First-principles data

BeCdGe2P4 (#82); MS2 (remark: doubtful: it includes the strain energy of another functional's geometry); E_mix (ref. CdGeP2 and BeGeP2, both I-42d): 43.76 meV per atom